Simulation summary

- carbon, isolated sheet, in-plane uniaxial ε = +2.4%, ⊥ shortest lattice translation: PBE strain energy per atom 14.27 meV per atom, in-plane uniaxial stress (+ tensile, − compressive) 7.817 N/m
- YScAl2N4 (space group Pmm2, No. 25), ε_[100] = -3%, uniaxial: PET-OMAD-S (machine-learned potential) strain energy per atom 13.33 meV per atom, longitudinal stress in uniaxial tension (+) or compression (−) -13.47 GPa
- ZrNbO4 (space group P4/mmm, No. 123), applied [110]–[001] shear of +1.12%: MACE-MPA-0 (machine-learned potential) strain energy per atom 0.169 meV per atom, shear stress τ 0.440 GPa
- Hg7SeSTe5 (space group Cm, No. 8), (001) biaxial strain, ε_∥ = +1.5%, ε_⊥ = 0: Stillinger-Weber (force field) strain energy per atom 4.529 meV per atom, half-trace of the in-plane stress tensor (compression negative) 1.503 GPa
- Sn5Si3 (space group Cm, No. 8), applied [010]–[001] shear of +2.25%: AM05 strain energy per atom 1.441 meV per atom, shear stress τ 0.727 GPa
- Li2PbSn (space group P4/mmm, No. 123), ε_[110] = -1.5%, uniaxial: MACE-MPA-0 (machine-learned potential) strain energy per atom 0.406 meV per atom, longitudinal stress in uniaxial tension (+) or compression (−) -0.406 GPa
- GeSi3 (space group Fmm2, No. 42), under biaxial strain of -1% in the (100) plane: PBE strain energy per atom 2.294 meV per atom, half-trace of the in-plane stress tensor (compression negative) -1.639 GPa
- BaCaCd4Sb4 (space group P2/m), +1.5% uniaxial strain along [010]: PBE strain energy per atom 1.208 meV per atom, longitudinal stress in uniaxial tension (+) or compression (−) 0.806 GPa
- GeBiSbTe4 (space group C2/m, No. 12), under biaxial strain of +2% in the (001) plane: PBE strain energy per atom 5.149 meV per atom, half-trace of the in-plane stress tensor (compression negative) 1.266 GPa
- SnGe (space group P63mc, No. 186), ε_[11-20] = -0.8%, uniaxial: PBE strain energy per atom 0.425 meV per atom, longitudinal stress in uniaxial tension (+) or compression (−) -0.608 GPa
- SnGe2SeTe2 (space group P3m1, No. 156), under biaxial strain of -1.5% in the (0001) plane: PBEsol strain energy per atom 3.505 meV per atom, half-trace of the in-plane stress tensor (compression negative) -1.424 GPa
- Ga3V3N8 (space group Pm, No. 6), ε_[001] = +3%, uniaxial: PET-OMat-S (machine-learned potential) strain energy per atom 3.901 meV per atom, longitudinal stress in uniaxial tension (+) or compression (−) 3.473 GPa